Ag$_2$CdO$_4$ (space group I4$_1$/a) | DD-r²SCANH | calculated band gap E$_g$ 1.95 eV
Ca$_3$PClIBr (space group Pmmm) | HSE06 hybrid DFT | calculated band gap E$_g$ 2.32 eV